KBaNb2N4 (P21/m, no. 11) was studied in r²SCAN, where its formation enthalpy equals -1.12 eV/atom. Ba(SeH)I (Pnma, no. 62) was studied in r2SCAN+rVV10, where its formation enthalpy equals -1.40 eV/atom. Co2AlGe2 (P-3m1, no. 164) was studied in r²SCAN, where its formation enthalpy equals -0.17 eV/atom. Cs4TeS5 (P1) was studied in r2SCAN+rVV10, where its formation enthalpy equals -1.03 eV/atom. PbTh2O2 (I4/mmm) was studied in r²SCAN, where its formation enthalpy equals -2.70 eV/atom. Within r²SCAN, K2PdH2 (Fdd2) is found to have a formation enthalpy of -0.28 eV/atom. Within r²SCAN, LiPt (P63/mmc, no. 194) is found to have a formation enthalpy of -0.64 eV/atom. Within r²SCAN, chromium trioxide (Ama2, no. 40) is found to have a formation enthalpy of -1.64 eV/atom. Experiment gives it a formation enthalpy of -589.5 kJ/mol (orthorhombic, 298 K).